ordered In0.5Al0.5Sb in P-4m2 was studied in PET-OMat-S (machine-learned potential), where its elastic stiffness c44 equals 29.71 GPa, its Poisson's ratio νH in the Hill approximation equals 0.278, its longitudinal wave velocity of the polycrystalline aggregate equals 3.886 km s⁻¹, its transverse elastic wave velocity in the polycrystal equals 2.154 km s⁻¹ and its Debye temperature ΘD from the average sound velocity equals 222.2 K. The (001) face of Al12 W1 in Im-3 (7.5-Å-thick slab) was studied in PBEsol, where its average nearest-neighbour interatomic distance equals 2.674 Å, its vertical distance between the film's topmost and bottommost nuclei equals 6.306 Å and its minimum nearest-neighbour distance equals 2.644 Å. Within PET-OMAD-S+D3(BJ) (machine-learned potential), a sheet of β-GaSe in P63/mmc (1 layer) is found to have a cleavage energy of 0.5 J/m2. Al7 Cu1 in Cmmm was studied in PBE, where its average DOS within approximately ±0.4 eV of the Fermi level equals 0.374 states/eV per atom. A two-dimensional structure of B1 N1 in P-6m2 (1L) was studied in PW91 (remark: doubtful: it includes the strain energy of another functional's geometry), where its enthalpy of formation equals -1.3 eV/atom. TaNbN2 in Imm2 was studied in MACE-MPA-0 (machine-learned potential), where its enthalpy of formation equals -1.1 eV/atom. Mo1 S2 Se2 Ta1 in P3m1 (-1.5% biaxial strain in the (0001) plane) was studied in PBE+D3(BJ) (remark: doubtful: the average over energy may be far from the value at the Fermi level itself, and can even change the other way), where its average DOS within approximately ±0.4 eV of the Fermi level equals 0.357 states/eV per atom. Within r²SCAN, a neutral S vacancy (VS) (site 2 of 3) in Cd2 S3 Te2 Zn3 in R3m (30-atom supercell) is found to have a mean outward displacement of first-shell atoms from the defect site of -0.329 Å and a maximum host-atom displacement of 0.488 Å.